crystal; space group; system; functional; density of states within about 0.4 eV of the Fermi level [states/eV per atom]
GePd3Pt3Si2; P3; neutral vacancy on the Pd sublattice, 27-atom cell; r2SCAN+SOC; 0.222